We ran HSE06 on a F-for-O substitution adjacent to an Y-for-Zr substitution in baddeleyite (ZrO2) (charge -1, spin 1/2, on the O site with 3 Zr at a mean 2.09 Å, about C1 symmetry, nucleus: Zr with 7 O at 2.06 to 2.25 Å, 3.4 Å from the atom with the most spin) (remark: hardly checked against measurements for such a metal; the orbital term is left out, and may be large; the isotropic part lacks core polarization) and found that its ⁹¹Zr anisotropic hyperfine coupling constant b (A∥ = a + 2b) is 1.19 MHz.